Simulation summary

## gas-phase reaction Ti(nPr)(OMe)3 → Ti(OMe)3 + nPr
a collision-limit estimate on PBE0-D3(BJ) results
remark: not checked against measurements
log10 of an upper bound on the high-pressure rate constant in s⁻¹ (200 °C): -3.3
log10 of an upper bound on the high-pressure rate constant in s⁻¹ (300 °C): 0.9
log10 of an upper bound on the high-pressure rate constant in s⁻¹ (400 °C): 3.8